## B2 CoFe (Pm-3m, #221), zinc substitutional on cobalt, 1 out of 16
PET-OMat-S (machine-learned potential) results
ΔE_sub: 0.41 eV

## (10-10)-oriented 4H-silicon carbide surface, 8.0-Å-thick slab passivated with hydrogen
DFT (PBE) results
IP: 5.02 eV

## Ga3Al5Sb3As5 (Cm)
PET-OMat-S+D3(BJ) (machine-learned potential) results
atomic volume: 25.1 A^3/atom

## N3 Nb1 Ta1 V1 (P3m1, #156), neutral tantalum vacancy, 24-atom supercell
DFT (PBE) results
mean outward NN displacement Δr around the defect: 0.072 Å
maximum displacement of a host atom from its unrelaxed position: 0.114 Å

## silicon nitride (Si3N4), (0001)-oriented film, ≈7 Å thick, N → P substitution at the outermost N sites
DFT (PBEsol) results
calculated bandgap: 1.47 eV

## (11-20)-oriented As1 Ge1 P1 Zn1 surface (R3m, #160), 8.0 Å slab
WC results
calculated bandgap: 0.25 eV

## (100)-oriented Br1 Cl2 Cs1 Cu1 surface (Cmcm, #63), 14.5 Å slab
r2SCAN+D3(BJ)-ATM results
magnetization M: 0.20 Bohr magnetons per atom

## (110)-oriented thortveitite-type indium disilicate surface, 15.7 Å slab
PET-MAD-S 1.6 (machine-learned potential) results
surface energy γ: 1.02 J/m^2

## vacancy-ordered double perovskite cesium hexachlorostannate, aluminum substitutional on tin, 1 out of 4
DFT-LDA results
remark: doubtful
total spin moment ms of the cell: 0.500 Bohr magnetons
highest spin moment of any atom: 0.048 Bohr magnetons

## MgZnO2 (P3m1), Ga substituting for Zn, 1 in 9
DFT (PBEsol) results
ΔE_sub: -0.04 eV

## MoSeTe (P63mc), sheet, 2 layers
DFT-LDA results
remark: doubtful
IP: 4.50 eV

## cesium triiodide (CsI3) (Pnma, #62), (001) surface, 15.1 Å slab
PBE+D3(BJ) results
EA: 4.10 eV

## Ca1 Cd1 F4 (R-3m, #166), gold substitutional on calcium, 1 out of 4
DFT (PBE) results
total spin moment ms of the cell: 1 Bohr magnetons
highest spin moment of any atom: 0.627 Bohr magnetons

## ordered Hf0.25Ti0.25Zr0.5O2 (C222, #21)
PBE0 results
remark: doubtful: it includes the strain energy of another functional's geometry
mixing enthalpy with respect to I-4m2 HfZrO4 and I-4m2 TiZrO4: 3.924 meV per atom

## (11-20)-oriented Be1 S2 Zn1 surface (R3m, #160), 3.6 Å slab
DFT (PBEsol) results
EA: 2.80 eV

## (001)-oriented Mo1 Ni1 Ru1 surface (C2/m, #12), 12.0 Å slab
r2SCAN meta-GGA results
surface energy γ: 3.08 J/m^2